Computed values

VNbC2 (P-6m2) (biaxially strained by -4.5% in the (0001) plane, cell otherwise fixed) was studied in DFT (PBE), where its magnetic moment equals 0.12 μ_B/atom.
Within DFT (PBE), CuCo7O8 (R-3m) (on the lattice of LiCo7O8) is found to have a magnetic moment of 0.01 μ_B/atom.